Simulation summary

We ran PBEsol ΔSCF on r²SCAN+rVV10 geometries on a surface N atom (bonded to H and Si, and to Si of the adsorbate; donating an H bond to N; level with the adsorbate-free surface's top heavy atom) beside the adsorbed product of the step N-H* + N-SiH3* → (N)2SiH2* + H2 (earlier: SiH3(NiPr2) binds at N-H and loses NiPr2 as HNiPr2) on NH₂/NH-terminated β-Si₃N₄(0001) with 6.0 NH₂ nm⁻² and 6.0 NH nm⁻² (surface coverage 0.67 nm⁻²) (remark: its lab check passed, but had no case like this; the product may have lower forms) and found that its core-level N 1s binding energy (from the vacuum level of the adsorbate-free surface, calibrated to one measured line) is 401.21 eV and its core-level N 1s binding-energy shift (relative to the substrate's own line) is 0.66 eV.
We ran HSE06 ΔSCF on r²SCAN+rVV10 geometries on an N atom (in a molecule with no bond to the surface; bonded to 2 C and Si; accepting an H bond from O) of intact adsorbed SiMe3(NEt2) on α-cristobalite SiO₂(101) surface with 4.9 single silanol groups per nm² (surface coverage 0.61 nm⁻²) (remark: its lab check passed, but had no case like this) and found that its core-level N 1s binding energy (from the vacuum level of the adsorbate-free surface, calibrated to one measured line) is 404.02 eV.